At the derived from a calculation of effective masses (r2SCAN on HSE06+D3's structure, without spin-orbit coupling) level, Cu3Ge4Te2I7 [P3m1, no. 156] shows a mean intralayer effective mass of holes with the r²SCAN functional of 0.59 m₀.
According to derived from a calculation of effective masses (r2SCAN on HSE06+D3's structure, without spin-orbit coupling), LuSI [Pmmn, no. 59] has a mean intralayer effective mass of holes with the r²SCAN functional of 0.85 m₀.
At the derived from a calculation of effective masses (r2SCAN on HSE06+D3's structure, without spin-orbit coupling) level, the tungsten molybdenum telluride WMoTe4 [P-6m2, no. 187] shows a mean intralayer effective mass of holes with the r²SCAN functional of 0.54 m₀.
According to derived from a calculation of effective masses (r2SCAN on HSE06+D3's structure, without spin-orbit coupling), WMo2Te6 [P-6m2] has a mean intralayer effective mass of holes with the r²SCAN functional of 0.51 m₀.
According to derived from a calculation of effective masses (r2SCAN on HSE06+D3's structure, without spin-orbit coupling), ZrGeTe4 [Cmc21, no. 36] has a mean intralayer effective mass of holes with the r²SCAN functional of 0.46 m₀.